First-principles data

rhombohedral NiO (space group R-3m), phosphorus dopant on an oxygen site, 1 out of 14 | PBEsol (remark: doubtful) | net μ_spin per cell: 0.004 Bohr magnetons | maximum local spin moment: 1.249 Bohr magnetons
cubic BaCl2 (space group Fm-3m), potassium dopant on a barium site, 12.5% K doping | WC (remark: doubtful) | net μ_spin per cell: 0.025 Bohr magnetons | maximum local spin moment: 0.002 Bohr magnetons
HfSiC2 (space group R3m), B substituting for Si, 1 in 7 | revTPSS | net μ_spin per cell: 0.970 Bohr magnetons | maximum local spin moment: 0.128 Bohr magnetons
cubic MnZrF6 (space group Fm-3m), neutral H interstitial, 32-atom cell | optB88-vdW | net μ_spin per cell: 21 Bohr magnetons | maximum local spin moment: 4.626 Bohr magnetons
trigonal As5Cs3O9 (space group P31m), neutral arsenic vacancy (site 2 of 2), 34 atoms per supercell | PBE | net μ_spin per cell: 1.008 Bohr magnetons | maximum local spin moment: 0.453 Bohr magnetons
beta-Ge3N4, sulfur dopant on a nitrogen site (site 1 of 2), 1 out of 16 | rev-vdW-DF2 (remark: doubtful) | net μ_spin per cell: 0.001 Bohr magnetons | maximum local spin moment: 0.000 Bohr magnetons
cubic RuTeTi (space group F-43m), antimony dopant on a tellurium site, 1 out of 8 | PBEsol (remark: doubtful) | net μ_spin per cell: 0.354 Bohr magnetons | maximum local spin moment: 0.056 Bohr magnetons
sulvanite Cu3NbS4 (space group P-43m), neutral niobium on the copper site, 32 atoms per supercell | PBE | net μ_spin per cell: 1.979 Bohr magnetons | maximum local spin moment: 0.731 Bohr magnetons